Simulation summary

β-Si3N4(0001) (NH2: 6.0 nm⁻², NH: 6.0 nm⁻²), band of the N-H stretch of hydrogen-bonded NH bonded to two B and Si (one mode per cell) at the reacting site after the step N-H* + B2H6 → N-B2H5* + H2, cell area 1.5 nm² by r²SCAN+rVV10 (remark: such values missed their lab check in r2SCAN+rVV10; the product may have lower forms; rough for a hydrogen-bonded group) -> ν_anh (Morse estimate) 2924 cm⁻¹